DFT-r2SCAN gives a Ga atom (bonded to 4 O; 3.97 Å from the defect) at an O vacancy holding two H (charge 0; as two H on metals; the missing O was bonded to 4 Ga; nearest metals Ga at 1.8 Å, Ga at 2.1 Å, Ga at 2.2 Å, Ga at 2.3 Å and Ga at 3.2 Å) in amorphous Ga<sub>2</sub>O<sub>3</sub> (a-Ga<sub>2</sub>O<sub>3</sub>) (remark: such values missed their lab check; a learned potential made the glass) a C_Q(⁷¹Ga) of 10.9 MHz and an EFG asymmetry parameter η of 0.34.
DFT-r2SCAN gives a Ga atom (bonded to 5 O; 2.57 Å from the defect) at interstitial H (charge -1; as H on metal; nearest metals In at 1.9 Å, In at 1.9 Å, Ga at 2.5 Å, Ga at 2.6 Å and In at 3.2 Å) in amorphous In-Ga-O with In:Ga = 2:1 (remark: such values missed their lab check; a learned potential made the glass; usually not the lowest form at this charge; includes a lasting rearrangement of the glass) a C_Q(⁷¹Ga) of -12.4 MHz and an EFG asymmetry parameter η of 0.37.
DFT-r2SCAN predicts that a Ga atom (bonded to 4 O; 3.91 Å from the defect) at interstitial H (charge -1; as H on metal; nearest metals In at 1.9 Å, In at 2.0 Å, Ga at 2.8 Å, Ga at 3.0 Å and In at 3.3 Å) in amorphous In-Ga-Zn-O (In:Ga:Zn = 2:2:1) (remark: such values missed their lab check; a learned potential made the glass; usually not the lowest form at this charge) has a C_Q(⁷¹Ga) of 30.2 MHz and an EFG asymmetry parameter η of 0.17.
HSE06 on r2SCAN geometries predicts that a Ga atom (bonded to 4 O; 3.48 Å from the defect) at interstitial H (charge +1; as a hydroxyl; nearest metals Ga at 2.3 Å, Zn at 2.4 Å, Zn at 2.7 Å, Zn at 2.7 Å and Ga at 3.2 Å) in amorphous In-Ga-Zn-O (In:Ga:Zn = 1:3:2) (remark: such values missed their lab check; a learned potential made the glass; the sign means little, as η is near 1) has a C_Q(⁷¹Ga) of -21.3 MHz.
HSE06 on r2SCAN geometries gives a Ga atom (bonded to 4 O; 3.82 Å from the defect) at an O vacancy holding two H (charge 0; as two H on metals; the missing O was bonded to 2 Ga and 1 Zn; nearest metals Zn at 1.8 Å, Ga at 2.0 Å, Ga at 2.2 Å, In at 3.6 Å and Zn at 3.7 Å) in a-InGaZnO<sub>4</sub> model prepared by cooling at 270 K/ps (remark: such values missed their lab check; a learned potential made the glass; includes a lasting rearrangement of the glass) a C_Q(⁷¹Ga) of -4.4 MHz.
HSE06 on r2SCAN geometries predicts that a Ga atom (bonded to 4 O; 3.73 Å from the defect) at interstitial H (charge -1; as a hydroxyl; nearest metals Ga at 2.4 Å, Zn at 2.5 Å, Zn at 2.5 Å, Ga at 2.8 Å and In at 3.0 Å) in amorphous In-Ga-Zn-O (In:Ga:Zn = 1:4:1) (remark: such values missed their lab check; a learned potential made the glass; it may ionize in a larger cell; metals trap two of the electrons, and in HSE06 such forms are almost never as stable as charge +1; the sign means little, as η is near 1) has a C_Q(⁷¹Ga) of 15.5 MHz.
DFT-r2SCAN predicts that a Ga atom (bonded to 4 O; 3.88 Å from the defect) at interstitial H (charge -1; as a hydroxyl; nearest metals Ga at 2.3 Å, Zn at 2.4 Å, Zn at 2.7 Å, Zn at 2.8 Å and In at 3.0 Å) in amorphous In-Ga-Zn-O (In:Ga:Zn = 1:3:6) (remark: such values missed their lab check; a learned potential made the glass; metals trap two of the electrons, and in HSE06 such forms are almost never as stable as charge +1) has a C_Q(⁷¹Ga) of 24.9 MHz and an EFG asymmetry parameter η of 0.27.
DFT-r2SCAN predicts that a Ga atom (bonded to 4 O at 1.79 to 1.95 Å) in amorphous Ga-Zn-O with Ga:Zn = 2:1 (defect-free, quenched sample 1) (remark: such values missed their lab check; a learned potential made the glass) has a C_Q(⁷¹Ga) of 15.4 MHz and an EFG asymmetry parameter η of 0.39.